| compound | space group | method | remark | result |
|---|---|---|---|---|
| Ca2FeRuB2 | P-4m2 | r2SCAN+rVV10 | - | exfoliation energy per unit area 75.4 meV Å⁻²; E_exf per atom 174 meV per atom; monolayer DOS at EF 0.30 per eV per atom; monolayer WF 3.38 eV; M_tot (monolayer) 2.02 μB per formula unit |
| In2Te3 | R-3m | r2SCAN+rVV10 | - | exfoliation energy per unit area 21.1 meV Å⁻²; E_exf per atom 67 meV per atom; monolayer DOS at EF 0.31 per eV per atom; monolayer WF 5.63 eV; monolayer thickness between outermost atomic centers 6.99 angstrom |
| ZrHSCl | R3m | r2SCAN+rVV10 | - | exfoliation energy per unit area 19.9 meV Å⁻²; E_exf per atom 53 meV per atom; exfoliation energy relative to a lower-energy bulk stacking 20.1 meV Å⁻²; ΔV_vac across the monolayer 1.41 eV |
| AuAsTe2 | P2 | r2SCAN+rVV10 | - | exfoliation energy per unit area 24.7 meV Å⁻²; E_exf per atom 168 meV per atom; IE (monolayer) 4.79 eV |
| La3Y2Se6 | R-3m | r2SCAN+rVV10 | - | exfoliation energy per unit area 16.0 meV Å⁻²; E_exf per atom 22 meV per atom; exfoliation energy relative to a lower-energy bulk stacking 16.2 meV Å⁻²; monolayer DOS at EF 0.38 per eV per atom; monolayer WF 5.20 eV |
| Cu3(SeO3)2Cl2 | C2/m | r2SCAN+rVV10 | - | exfoliation energy per unit area 18.1 meV Å⁻²; E_exf per atom 38 meV per atom; IE (monolayer) 6.76 eV; electron affinity of an isolated layer 5.68 eV |
| ThBrCl3 | Cmcm | r2SCAN+rVV10 | - | exfoliation energy per unit area 11.6 meV Å⁻²; E_exf per atom 55 meV per atom; IE (monolayer) 7.90 eV |
| FeRhSe2 | P-4m2 | r2SCAN+rVV10 | - | exfoliation energy per unit area 27.0 meV Å⁻²; E_exf per atom 95 meV per atom; monolayer DOS at EF 0.27 per eV per atom; ΔV_vac across the monolayer 0.22 eV; monolayer thickness between outermost atomic centers 3.17 angstrom |
| Pm2GeCl2 | R-3m | r2SCAN+rVV10 | 4f levels left out | exfoliation energy per unit area 12.7 meV Å⁻²; E_exf per atom 38 meV per atom; exfoliation energy relative to a lower-energy bulk stacking 14.2 meV Å⁻²; IE (monolayer) 4.61 eV |
| C3H6NNaO4 | P21/c | r2SCAN+rVV10 | - | exfoliation energy per unit area 14.1 meV Å⁻²; E_exf per atom 9 meV per atom; IE (monolayer) 6.17 eV; electron affinity of an isolated layer 2.26 eV |
| Cu(AsF6)2 | P-1 | r2SCAN+rVV10 | - | exfoliation energy per unit area 15.5 meV Å⁻²; E_exf per atom 23 meV per atom; IE (monolayer) 9.51 eV; electron affinity of an isolated layer 8.14 eV |
| TiSe | P21/m | r2SCAN+rVV10 | - | exfoliation energy per unit area 30.8 meV Å⁻²; E_exf per atom 89 meV per atom; monolayer DOS at EF 0.59 per eV per atom; monolayer WF 3.91 eV; monolayer thickness between outermost atomic centers 3.66 angstrom |
| Mn2TeSe3 | P-3m1 | r2SCAN+rVV10 | - | exfoliation energy per unit area 22.6 meV Å⁻²; E_exf per atom 87 meV per atom; monolayer DOS at EF 0.31 per eV per atom; monolayer WF 5.05 eV; M_tot (monolayer) 6.03 μB per formula unit |
| Te3SeO8 | P-1 | r2SCAN+rVV10 | - | exfoliation energy per unit area 27.3 meV Å⁻²; E_exf per atom 36 meV per atom; IE (monolayer) 6.37 eV |
| P2O5 | Pnma | r2SCAN+rVV10 | - | exfoliation energy per unit area 44.9 meV Å⁻²; E_exf per atom 112 meV per atom; IE (monolayer) 9.80 eV; electron affinity of an isolated layer 3.49 eV; monolayer thickness between outermost atomic centers 5.41 angstrom |
| PaSnBr6 | C2/m | r2SCAN+rVV10 | - | exfoliation energy per unit area 11.8 meV Å⁻²; E_exf per atom 72 meV per atom; IE (monolayer) 5.35 eV |
| La4Ir2Ag | R-3m | r2SCAN+rVV10 | - | exfoliation energy per unit area 49.3 meV Å⁻²; E_exf per atom 109 meV per atom; exfoliation energy relative to a lower-energy bulk stacking 53.9 meV Å⁻²; monolayer DOS at EF 0.77 per eV per atom; monolayer WF 2.76 eV |
| BiTe2 | C2/m | r2SCAN+rVV10 | - | exfoliation energy per unit area 21.0 meV Å⁻²; E_exf per atom 142 meV per atom; exfoliation energy E_exf with the layer frozen at its bulk geometry 31.2 meV Å⁻² |
| Ba4RhCu | P2/m | r2SCAN+rVV10 | - | exfoliation energy per unit area 31.3 meV Å⁻²; E_exf per atom 188 meV per atom; monolayer DOS at EF 0.90 per eV per atom; monolayer WF 2.33 eV; M_tot (monolayer) 0.39 μB per formula unit |
| Bi2InTe4 | R-3m | r2SCAN+rVV10 | - | exfoliation energy per unit area 19.9 meV Å⁻²; E_exf per atom 47 meV per atom; exfoliation energy relative to a lower-energy bulk stacking 20.8 meV Å⁻²; monolayer DOS at EF 0.47 per eV per atom; monolayer WF 4.77 eV |
| In2SBr | C2/m | r2SCAN+rVV10 | - | exfoliation energy per unit area 22.8 meV Å⁻²; E_exf per atom 63 meV per atom; IE (monolayer) 5.65 eV; electron affinity of an isolated layer 3.16 eV |
| SrAl2Br8 | P2/c | r2SCAN+rVV10 | - | exfoliation energy per unit area 8.8 meV Å⁻²; E_exf per atom 40 meV per atom; exfoliation energy relative to a lower-energy bulk stacking 9.0 meV Å⁻²; IE (monolayer) 7.53 eV; electron affinity of an isolated layer 2.52 eV |
| Ti2CBi | Pmmn | r2SCAN+rVV10 | - | exfoliation energy per unit area 30.4 meV Å⁻²; E_exf per atom 50 meV per atom; monolayer DOS at EF 0.38 per eV per atom; monolayer WF 4.15 eV; monolayer thickness between outermost atomic centers 7.50 angstrom |
| Sr2PdZn | R3m | r2SCAN+rVV10 | - | exfoliation energy per unit area 44.2 meV Å⁻²; E_exf per atom 185 meV per atom; monolayer DOS at EF 0.65 per eV per atom; monolayer WF 2.92 eV; monolayer thickness between outermost atomic centers 3.94 angstrom |
| Y2P | R-3m | r2SCAN+rVV10 | - | exfoliation energy per unit area 119.9 meV Å⁻²; E_exf per atom 530 meV per atom; monolayer DOS at EF 0.96 per eV per atom; monolayer WF 3.55 eV; M_tot (monolayer) 2.11 μB per formula unit |
| YPuBr6 | C2 | r2SCAN+rVV10 | - | exfoliation energy per unit area 10.0 meV Å⁻²; E_exf per atom 56 meV per atom; IE (monolayer) 6.08 eV |
| C8H6CaO5 | P21/c | r2SCAN+rVV10 | - | exfoliation energy per unit area 16.2 meV Å⁻²; E_exf per atom 16 meV per atom; IE (monolayer) 5.79 eV; electron affinity of an isolated layer 1.75 eV |
| UOICl | R3m | r2SCAN+rVV10 | - | exfoliation energy per unit area 14.8 meV Å⁻²; E_exf per atom 49 meV per atom; exfoliation energy relative to a lower-energy bulk stacking 15.0 meV Å⁻² |
| CoNbTe2 | P21/c | r2SCAN+rVV10 | - | exfoliation energy per unit area 24.5 meV Å⁻²; E_exf per atom 76 meV per atom; monolayer DOS at EF 0.44 per eV per atom; monolayer WF 4.55 eV; monolayer thickness between outermost atomic centers 4.63 angstrom |
| TaWTe4 | Cm | r2SCAN+rVV10 | - | exfoliation energy per unit area 23.1 meV Å⁻²; E_exf per atom 89 meV per atom; exfoliation energy E_exf with the layer frozen at its bulk geometry 28.4 meV Å⁻²; monolayer DOS at EF 0.24 per eV per atom; ΔV_vac across the monolayer 0.01 eV |
| Mg2Ga2Te2S3 | P-3m1 | r2SCAN+rVV10 | - | exfoliation energy per unit area 16.1 meV Å⁻²; E_exf per atom 24 meV per atom; IE (monolayer) 5.28 eV |
| P2S3 | P21/c | r2SCAN+rVV10 | - | exfoliation energy per unit area 15.9 meV Å⁻²; E_exf per atom 75 meV per atom; IE (monolayer) 6.31 eV; electron affinity of an isolated layer 3.58 eV |